Computed values

At the HSE06 level, orthorhombic Cs2CoMnS4 (Fddd) shows a calculated direct band gap of 1.05 eV.

According to HSE06, monoclinic CsAlF4·2H2O (C2/c) has a calculated direct band gap of 8.68 eV and a calculated E_g^SOC of 8.64 eV.